Calculated properties

| Compound | Functional | Unrelaxed separation energy per unit area [J/m²] | Interfacial spacing [Å] | Contact work function [eV] | Shift of the vacuum level caused by the 2D overlayer [eV] |
|---|---|---|---|---|---|
| ML WSi2N4 in contact with TaS2 | r2SCAN+rVV10 | 0.335 | 3.309 | 6.123 | -0.916 |